DFT results

When ZrVSi2 (space group Pmmm) (on the lattice of NbVSi2) is calculated with optB88-vdW, the electronic DOS in a window of about ±0.2 eV centered on the Fermi energy is 0.671 states/eV per atom.

We ran PBEsol on a two-dimensional (2D) nanosheet of LuTaS2Se2 and found that its electronic DOS in a window of about ±0.2 eV centered on the Fermi energy is 0.141 states/eV per atom.

When LaMoGe3 (space group P63/mmc) is calculated with SCAN, the electronic DOS in a window of about ±0.2 eV centered on the Fermi energy is 0.330 states/eV per atom.

When PtNi5Al2 (space group No. 166) (at 2 GPa) is calculated with PBEsol, the electronic DOS in a window of about ±0.2 eV centered on the Fermi energy is 0.746 states/eV per atom.

When K2Sn2H5Br (space group No. 123) (at 1 GPa) is calculated with r²SCAN (remark: doubtful), the electronic DOS in a window of about ±0.2 eV centered on the Fermi energy is 0.057 states/eV per atom.

We ran PW91 on CoNiSi2 (space group No. 31) (in the unit cell of CoNiGe2) and found that its electronic DOS in a window of about ±0.2 eV centered on the Fermi energy is 0.396 states/eV per atom.

When InBAsSb (space group No. 25) (at 1.5 GPa) is calculated with r²SCAN, the electronic DOS in a window of about ±0.2 eV centered on the Fermi energy is 0.366 states/eV per atom and the average electron speed at the Fermi level is 7.315 10⁵ m/s.

When Cr2AlNbSe6 (space group No. 146) (-0.75% (0001) biaxial strain) is calculated with PBEsol, the electronic DOS in a window of about ±0.2 eV centered on the Fermi energy is 0.324 states/eV per atom, the DOS spin polarization near EF is -48.69 %, the maximum local spin moment is 2.652 μ_B, the total energy per atom referenced to zero strain is 0.949 meV atom⁻¹ and the average in-plane stress (tensile positive) is -0.991 GPa.